HSE06@PBE run on Al3P2As [No. 156], uniaxial strain ∥ [0001]: -0.5% finished: computed band gap Eg = 2.24 eV